First-principles data

Rh(111) (clean surface), Cl atom (bonded to 3 Rh of the surface) of the adsorbed product of the step WCl5 → WCl4* + Cl*, θ = 1.01 nm⁻² by r²SCAN+rVV10 (remark: the product may have lower forms) → min. Cl-Rh bond length (to surface) 2.43 angstrom, longest Cl–Rh bond length to the surface 2.44 angstrom, height relative to the topmost heavy atom of the surface before adsorption 1.9 angstrom